Computed values

InGaZnO4 in the amorphous phase, O atom (neighbours Ga at 1.81 Å (which has 4 O), Zn at 1.96 Å (4 O), In at 2.00 Å (4 O); 2.56 Å from the defect) at an O vacancy (charge +2; the missing O was bonded to 2 In and 1 Zn; nearest metals In at 2.0 Å, In at 2.1 Å, Zn at 2.8 Å, Zn at 3.5 Å and Ga at 3.6 Å), spectrum broadened by 1 eV, photon energies calibrated using the experimental ZnO peak by LAK with a full core hole on r²SCAN geometries (remark: not checked against measurements; a learned potential made the glass; includes a lasting rearrangement of the glass) -> O K-edge absorption intensity at the top of peak 1 of 3 (as a cross section) 0.94 Mb, O K-edge XANES peak height (absolute cross section, 2nd of 3 peaks) 0.73 Mb, O K-edge NEXAFS cross section at the 3rd of 3 maxima 0.39 Mb